Calculated properties

HgZnSnSe3S (space group P1); PET-OMAD-S (machine-learned potential); ΔEf -0.4 eV/atom
ordered W₀.₅Mo₀.₅Se₂ (space group #12); PBE+D3(BJ); ΔEf -0.6 eV/atom
Mg₄Cu₃AuSn₄ (space group #215); PET-MAD-S 1.6 (machine-learned potential); ΔEf -0.3 eV/atom
SnSSe (space group #12); DFT-r2SCAN (remark: doubtful: it includes the strain energy of another functional's geometry); ΔEf -0.5 eV/atom
Cs₂PbSnBr₂Cl₄ (space group #139); DFT-r2SCAN; ΔEf -1.6 eV/atom
AgZr₂ (space group #139); PET-MAD-S 1.6 (machine-learned potential); ΔEf -0.1 eV/atom
β-MgCl₂ (space group #164), 2D form, 1 layer; DFT-r2SCAN (remark: doubtful: it includes the strain energy of another functional's geometry); ΔEf -2.1 eV/atom
ZnGeN₂ (space group #160); PBE+D3 (remark: doubtful: it includes the strain energy of another functional's geometry); ΔEf -0.1 eV/atom
In₄P₂AsSb (space group #25); PW91 (remark: doubtful: it includes the strain energy of another functional's geometry); ΔEf -0.2 eV/atom
BiSb₃SeTe₅ (space group #8); r2SCAN+rVV10 (remark: doubtful: it includes the strain energy of another functional's geometry); ΔEf -0.2 eV/atom
GaNbS₂Se₂ (space group #6); SevenNet-l3i5+D3(BJ) (machine-learned potential); ΔEf -0.7 eV/atom
Y₃TiO₆ (space group #146); DFT-PBEsol (remark: doubtful: it includes the strain energy of another functional's geometry); ΔEf -3.4 eV/atom